CuSnO2 (P4mm) by rVV10 => a 3.865 Å, mass density 5.502 g/cc, mean nearest-neighbour distance 2.046 Å
cubic PbTiO3 (Pm-3m), initialized in Pm-3m symmetry by PBE => a 3.969 Å, mass density 8.051 g/cc, mean nearest-neighbour distance 2.149 Å, minimum pair distance r_min around Pb sites 2.806 Å; vs expt.: a = 3.96 Å (cubic perovskite); PbTiO3 (P4mm): density = 7.9 g/cm³ (single crystal)